Calculated properties

When chalcopyrite ZnSiAs2 (I-42d) is calculated with derived from AMSET without the carriers' screening of phonons (r2SCAN's bands fitted to HSE06's, with spin-orbit coupling), and from the phonons' Boltzmann equation (r2SCAN+rVV10), the peak figure of merit with electrons at 600 K for the lattice scaled from 300 K is 0.305.
When LaGaOSe$_2$ (No. 29) is calculated with strained cells' levels (r2SCAN, without spin-orbit coupling), the electrons' deformation potential is 5.0 eV.
We ran r2SCAN on Bi$_{24}$Sb$_2$O$_{41}$ (No. 16) and found that its volume is 16.5 Å³/atom.
We ran r2SCAN on Sc$_3$Ga$_3$Al (No. 12) and found that its net magnetic moment is 0.00 μB/atom.
We ran Boltzmann equation in r2SCAN on huntite CaMg$_3$(CO$_3$)$_4$ and found that its share of the lattice thermal conductivity that is tunnelling between modes in r2SCAN at 300 K is 21.11 %, its ratio of the best direction's lattice thermal conductivity to the worst's at 300 K by the Boltzmann equation in r2SCAN is 1.14, its lattice thermal conductivity in its worst direction at 300 K by the Boltzmann equation in r2SCAN is 2.90 W/(m K), its mean width of the phonons, as a share of their frequency, in r2SCAN at 300 K is 2.4 % and its mean lattice thermal conductivity at 300 K by the Boltzmann equation in r2SCAN is 3.03 W/(m K).
When LiZnPS$_4$ (No. 82) is calculated with AMSET without the carriers' screening of phonons (r2SCAN's bands fitted to HSE06's, with spin-orbit coupling), the share of polar phonons in the pure crystal's scattering of holes at 900 K is 98 %, the ratio of the best axis's peak power factor with holes at 900 K by AMSET to the worst axis's at that doping is 2.1, the peak power factor with holes at 900 K by AMSET along the best axis is 4.7 μW/(cm K²), the conductivity with 10¹⁹ holes per cm³ at 900 K by AMSET is 2 S/cm and the mobility with 10¹⁹ holes per cm³ at 900 K by AMSET is 1 cm²/(V s).
When Hg$_2$SnSe$_4$ (No. 82) is calculated with r2SCAN, the electronic permittivity by r2SCAN is 9.52.
When CaBi$_2$Se$_4$ (No. 166) is calculated with AMSET (on r2SCAN's bands), the mobility of electrons in the photodiode is 121.9 cm²/(V s) and the mobility of holes in the photodiode is 36.7 cm²/(V s).